Formula; System; Functional; Remark; Log10 of the reverse rate constant in s⁻¹ (250 °C)
clean W(110) surface; "reaction HfCp2Me2 → Hf(C5H5)2Me* + Me* (HfCp2Me2 = bis(cyclopentadienyl)dimethylhafnium) at a full inhibitor layer of 3-hexyne (bound by hexyne → C6H9* + ½ H2; 3.4 per nm²), less one molecule per cell,, 10 Pa gas pressure, 1.48 nm² cell"; transition-state theory on optB88-vdW//r2SCAN+rVV10; "not checked against measurements; from a constrained structure, not a true saddle; other bonds change too; with estimated vibrations"; -1.1
bare Ru(0001); "reaction Hf(NMe2)4 → C8H23HfN4* + H* (by C-H scission; Hf(NMe2)4 = tetrakis(dimethylamido)hafnium) at a full inhibitor layer of iodoethane (bound by EtI → C2H4* + I* + ½ H2; 2.5 per nm²), less one molecule per cell,, 1.57 nm² cell, gas at 10 Pa"; transition-state theory on rev-vdW-DF2//r2SCAN+rVV10; "not checked against measurements; no path to this product was searched; the inhibitors move aside, over an unknown barrier; with estimated vibrations"; 7.6